DFT results

We ran DFT-HSE06 on the (100) facet of Ta<sub>9</sub>Nb<sub>2</sub> [C2/m, no. 12] (7.7 Å thick) and found that its work function is 3.87 eV.
We ran DFT-PBEsol on a (10-10) film of Zr6CuAs2 (about 13 Å thick (on the ordered crystal's own axes), with Nb for the outermost Zr) and found that its mean distance to the nearest neighbour is 2.706 Å, its height between the outermost atoms is 10.63 Å and its distance from a replaced site to the nearest atom of the rest of the film is 2.702 Å.
We ran DFT-HSE06 on V substituting for Ti in Ti2Ir6B [Fm-3m] (1 in 8) and found that its density of states within about 0.4 eV of the Fermi level is 0.333 states/eV per atom.
We ran rSCAN on Pt substituting for Ca in CaGe2O5 [P-1] (1 in 4) (remark: doubtful: it includes the strain energy of another functional's geometry) and found that its substitution energy is 8.63 eV.
When the (11-20) facet of HfTa<sub>3</sub>C<sub>2</sub>As<sub>2</sub> [P3m1, no. 156] (6.6 Å thick) is calculated with HISS, the density of states within about 0.2 eV of the Fermi level is 0.315 states/eV per atom.
We ran DFT-r2SCAN on SrIn2N2 [P63/mmc] and found that its energy of formation is -0.46 eV per atom.
When the (100) facet of CdZn<sub>4</sub>Te<sub>5</sub> [I-4, no. 82] (19.4 Å thick) is calculated with DFT-r2SCAN, the theoretical smallest direct gap is 1.545 eV.
We ran DFT-HSE06 on a film with its surfaces parallel to the (10-10) planes of Y<sub>3</sub>RhGa<sub>3</sub>Sn<sub>2</sub> (about 12 Å thick, orientation given in the ordered crystal's axes, with silicon in place of the outermost tin) and found that its density of states within about 0.2 eV of the Fermi level is 0.266 states/eV per atom.
When the (10-10) facet of Mg<sub>4</sub>Au<sub>3</sub>In [R-3m, no. 166] (5.4 Å thick) is calculated with DFT-PBEsol, the theoretical band gap is 0.00 eV.
When Sn substituting for Ga (4-fold site) in Ga4VO8 [C2/m] (1 in 8) is calculated with DFT-HSE06 (remark: doubtful: it includes the strain energy of another functional's geometry), the substitution energy is 2.46 eV.
When I substituting for Te in Hf3Te2 [I4/mmm] (1 in 10) is calculated with HSE06+D3(BJ), the density of states within about 0.4 eV of the Fermi level is 0.368 states/eV per atom.
When a sheet of MnSeF [P3m1] (2 layers) is calculated with DFT-HSE06, the theoretical band gap is 0.00 eV.
We ran DFT-HSE06 on Hf<sub>2</sub>ZrRhAu<sub>2</sub>Al<sub>3</sub> [Amm2, no. 38] (remark: doubtful: it includes the strain energy of another functional's geometry) and found that its energy of formation is -0.83 eV per atom.
When the (110) facet of Ti<sub>3</sub>Fe<sub>2</sub>Pd [P4/mmm, no. 123] (8.1 Å thick) is calculated with DFT-HSE06, the density of states within about 0.2 eV of the Fermi level is 0.554 states/eV per atom.
When Mg<sub>2</sub>VO<sub>4</sub> [Fd-3m, no. 227] is calculated with OFR2 (remark: doubtful: it includes the strain energy of another functional's geometry), the energy of formation is -2.65 eV per atom.
We ran MS1 on Zr<sub>6</sub>AlGa<sub>2</sub>N<sub>3</sub> [C2/m, no. 12] and found that its density of states within about 0.4 eV of the Fermi level is 0.362 states/eV per atom.
When V<sub>4</sub>MoRh<sub>5</sub> [P4/mmm, no. 123] is calculated with r2SCAN+SOC, the density of states within about 0.4 eV of the Fermi level is 0.968 states/eV per atom.
We ran r2SCAN-L on the point defect Ga<sub>B</sub> in Mo<sub>5</sub>B<sub>2</sub>P [Fmmm, no. 69] (1-in-8 replacement) (remark: doubtful: it includes the strain energy of another functional's geometry) and found that its substitution energy is 2.22 eV.
When a neutral In-on-As antisite (next to 1 Al and 3 In) in InAlAsSb [P3m1] (32-atom cell, from the pure elements) is calculated with SCAN+rVV10 (remark: doubtful: it includes the strain energy of another functional's geometry), the defect formation energy is 1.87 eV.
When the (10-10) facet of Hf<sub>2</sub>TiAl<sub>3</sub> [P6<sub>3</sub>/mmc, no. 194] (4.6 Å thick) is calculated with DFT-PBEsol, the density of states within about 0.2 eV of the Fermi level is 1.114 states/eV per atom.
When the (100) facet of Sr<sub>2</sub>MgSb<sub>2</sub> [Cmc2<sub>1</sub>, no. 36] (7.1 Å thick) is calculated with DFT-r2SCAN, the surface energy is 0.83 J/m².
When the (112̄0) surface plane of BeHgZn₂S₄ [R3m, #160] (film 3.8 angstroms in thickness) is calculated with vdW-DF2, the ionization potential is 6.52 eV.
We ran DFT-PBEsol on the (0001) facet of Mo<sub>3</sub>InS<sub>3</sub> [P6<sub>3</sub>/m, no. 176] (6.6 Å thick) and found that its surface energy is 1.12 J/m².
We ran WC on the (11-20) facet of YPtP [P-6m2, no. 187] (12.2 Å thick) and found that its density of states within about 0.2 eV of the Fermi level is 0.387 states/eV per atom.